{"formula": "rhombohedral Cr1 Fr1 Te2", "sg": "R-3m, no. 166", "xc": "DD-r2SCANH", "computed band gap [eV]": 0.9}
{"formula": "monoclinic Ca1 P4 Sr1", "sg": "C2, no. 5", "xc": "HISS+SOC", "computed band gap [eV]": 0.0}